Calculated properties

With RPBE//rev-vdW-DF2, we obtain for the reaction MoOF4* → MoF4* + O* on Mo(110) precovered with 10.7 CO per nm² (1.12 nm² cell) (remark: the barrier may be far too high, as the path may not begin at the reactant's lowest pose; the saddle has no imaginary mode on a rigid slab; any barrier to entering the layer is left out) an energy of the transition state relative to the gas-phase reactant of 1.85 eV.